First-principles data

According to HSE06 on r2SCAN geometries, an O vacancy holding one H (charge 0; as H on metal; the missing O was bonded to 3 Ga; nearest metals Ga at 1.5 Å, Ga at 1.8 Å, Ga at 2.1 Å, Ga at 3.2 Å and Ga at 3.7 Å) in amorphous ternary oxide containing gallium and zinc in a mole ratio of 5 to 1 (remark: not checked against measurements; a learned potential made the glass; this form is never the stable one in HSE06) has an RMS field spread σ_B of the whole In, Ga and H EPR hyperfine pattern about its center of gravity of 72.8 mT, a standard deviation of the complete electron paramagnetic resonance line shape from hyperfine coupling to all indium, gallium and hydrogen nuclei but the single largest contributor of 32.4 mT and a spin participation number divided by the number of atoms in the cell (N ≈ 170) of 0.041.

At the r2SCAN level, an O vacancy (charge +1) in amorphous ternary oxide containing gallium and zinc in a mole ratio of 2 to 1 (remark: not checked against measurements; a learned potential made the glass; such forms are almost never the stable ones; some sites may ionize in a larger cell) shows a mean overall electron spin resonance rms line width due to In, Ga and H hyperfine structure across 24 sites of 80.8 mT, a total In, Ga and H hyperfine broadening of the ESR signal (1σ), lowest of 24 sites of 26.0 mT, a maximum standard deviation of the full EPR spectrum due to In, Ga and H hyperfine coupling among 24 sites of 134.1 mT and a 1σ spread of ΔB_rms for the full ESR pattern from In, Ga and H hyperfine splittings (24 sites) of 28.8 mT.